Compound  Case  Method  Remark  Result
antiferrodistortive SrTiO3  aluminum-vacancy pair (Al_{Ti}–V_{O}), charge +2, spin 1/2, on the O site with 4 Sr and 2 Ti at a mean 2.49 Å, about C1 symmetry, nucleus: Sr with 11 O at 2.64 to 2.80 Å, 2.67 Å from the atom with the most spin  DD-PBE0 on HSE06 geometries  some of the distortion may be the host's own  quadrupole coupling eQVzz/h of ⁸⁷Sr -23.5 MHz; net spin on the atom (in its Voronoi cell) -0.004 electrons
m-HfO2  strontium-titanium pair (Sr_{Hf}–Ti_{Hf}), charge -1, spin 1/2, about C1 symmetry, nucleus: Sr with 7 O at 2.27 to 2.55 Å, part of the defect, 4.45 Å from the atom with the most spin  PBEsol on HSE06 geometries  this charge is never the stable one; the sign means little, as η is near 1  quadrupole coupling eQVzz/h of ⁸⁷Sr 84.7 MHz